DFT results

Hf2TiNi2 [Immm], (001) surface, 8.4 Å thick film by vdW-DF3-opt2 → work function Φ 3.58 eV
MnFe2Ni [I4/mmm], (100) surface, 3.5 Å thick film by hybrid DFT (HSE06) → work function Φ 3.91 eV
ThCd2 [P6/mmm], (11-20) surface, 10.0 Å thick film by BEEF-vdW → work function Φ 4.04 eV
Hf2S [P63/mmc], (11-20) surface, 5.0 Å thick film by DFT (r2SCAN) → work function Φ 3.52 eV
TiW3 [Fm-3m], (110) surface, 6.7 Å thick film by DFT (r2SCAN) → work function Φ 4.81 eV
Ti2Ni3Cu3 [R32], (10-10) surface, 9.8 Å thick film by DFT (r2SCAN) → work function Φ 4.28 eV
perovskite NaOsO3, (100) surface, 5.4 Å thick film by hybrid DFT (HSE06) → work function Φ 4.97 eV
TiPdSi [Pnma], (010) surface, 7.5 Å thick film by DFT (r2SCAN) → work function Φ 4.46 eV
Pt3SeTe5 [P31m], (10-10) surface, 12.1 Å thick film by DFT (r2SCAN) → work function Φ 4.89 eV
Pt3Pd2Zn4 [P-3m1], (0001) surface, 8.0 Å thick film by HISS (remark: doubtful) → work function Φ 4.96 eV
Sr2ZnAl3 [Cm], (010) surface, 4.7 Å thick film by hybrid DFT (HSE06) → work function Φ 3.15 eV
MoAs [P-6m2], (11-20) surface, 6.6 Å thick film by hybrid DFT (HSE06) → work function Φ 4.68 eV